one extra Ge atom in phosphosilicate glass whose P:Si atomic ratio is 1:8, averaged over the lowest-energy site in each cell
functional: r2SCAN
remark: not checked against measurements; the glass is a bond-switching model; inside a band
transition level above valence band (+3/+2): -1.20 eV

3C-SiC [F-43m], Be on Si's site, net spin 2 μB at charge 0 and 1 μB at charge -1
functional: r2SCAN
remark: the spin is unsure; this method missed its lab check
transition level above valence band (0/-1): 0.23 eV
transition level below conduction band (0/-1): 1.50 eV
experiment: SiC (6H, P63mc): defect level above the valence band 0.42 eV (for Be, acceptor, shallow Be centres, Be on Si site); SiC (phase not stated): defect level above the valence band 0.42 eV (for Be, acceptor, first of two levels, simplified model analysis, Hall measurements)

an extra Ti atom in hydrogenated amorphous silicon carbonitride (SiCN:H) with 39% H, mean over cells' lowest sites
functional: HSE06 on r²SCAN geometries
remark: not checked against measurements; the glass is a bond-switching model; this method may prefer other sites
transition level above valence band (+3/+2): 0.17 eV
transition level above valence band (+2/+1): 1.05 eV

orthorhombic MgZnO2 [Pmc21], substitutional Ru impurity at the Mg site, ordered alloy
functional: r²SCAN with HSE06 band edges
remark: less sure for a partly filled d or f shell; the host's gap may be too narrow
transition level above valence band (+2/+1): 1.70 eV
transition level below conduction band (+2/+1): 2.16 eV
transition level above valence band (+1/0): 2.94 eV
transition level below conduction band (+1/0): 0.92 eV